Computed values

A neutral Al-on-Ca antisite in Ca2PdAl3 (R-3m) (24-atom cell) was studied in optB88-vdW, where its density of states within about 0.4 eV of the Fermi level equals 0.487 states/eV per atom.
Within r2SCAN, neutral antisite As on the Sb sublattice (AsSb) in tetragonal Al₄P₂AsSb (#82) (pure-element reservoirs, 40-atom supercell) is found to have a formation energy of -0.92 eV.
monoclinic Ba₇Sb₄O (#12) was studied in HSE06, where its lattice constant a equals 18.20 Å, its lattice constant b equals 5.762 Å, its lattice constant c equals 12.52 Å, its density equals 4.726 g/cm³, its mean distance to the nearest neighbour equals 3.110 Å and its β of the conventional cell equals 128.4 °.
Pb substituting for Ga (PbGa) in orthorhombic Al₄Ga₂AsSb₅ (#25) (1 out of 8) was studied in PET-OMat-S (machine-learned potential), where its substitution energy equals 1.01 eV.
Within PET-OMat-S (machine-learned potential), monoclinic In₂Fe₈ZrHf₅ (#12) is found to have a transverse speed of sound in a polycrystal of 2.716 km/s and an elastic Debye temperature of 363.1 K.
Within PET-MAD-S 1.6 (machine-learned potential), neutral interstitial N (Nᵢ) in rhombohedral ZrScP₂ (#166) (pure-element reservoirs, 52-atom supercell) is found to have a formation energy of 0.90 eV.
Within rMS-RPBEl, rhombohedral MoWTaP₃ (#146) is found to have a density of states within about 0.4 eV of the Fermi level of 0.443 states/eV per atom.
Within r2SCAN, the (010) surface plane of orthorhombic Sc₅As₄Se (#71) (slab thickness = 10.8 Å) is found to have a density of states within about 0.2 eV of the Fermi level of 0.235 states/eV per atom.
Zr3Ir4 (R-3) was studied in OFR2, where its density of states within about 0.4 eV of the Fermi level equals 0.596 states/eV per atom.
The (010) surface of Mg2Y3Au3In (Amm2) (6.5 Å film) was studied in r2SCAN, where its surface energy equals 1.40 J/m2.
tetragonal Zn₃Fe₄ (#139) was studied in r2SCAN, where its density of states within about 0.2 eV of the Fermi level equals 0.589 states/eV per atom, its spin polarisation near the Fermi level equals -50.22 % and its largest spin moment on one atom equals 2.793 μB.
Within r2SCAN, a neutral Se monovacancy (VSe) in tetragonal In₄Sb₃Se (#121) (32 atoms/cell) is found to have a density of states within about 0.4 eV of the Fermi level of 0.161 states/eV per atom.
trigonal MnTiSrBaSe₆ (#156) was studied in HSE06 (remark: doubtful: it includes the strain energy of another functional's geometry), where its energy of mixing from Ba2TiMnSe6 and Sr2TiMnSe6 in the P-3m1 structure equals 0.850 meV/atom.
Within HSE06+D3, an isolated sheet of rhombohedral Te₂As₂Se (#166) (2 ML) is found to have an ionization energy of 5.03 eV.
The (100) surface plane of tetragonal Zn₂AuMg (#119) (slab thickness = 8.1 Å) was studied in PBEsol, where its work function equals 4.12 eV.
The (110) surface plane of orthorhombic Ga₂InSb₃ (#20) (slab thickness = 12.0 Å) was studied in r2SCAN (remark: doubtful: it includes the strain energy of another functional's geometry), where its surface energy equals 0.36 J/m2.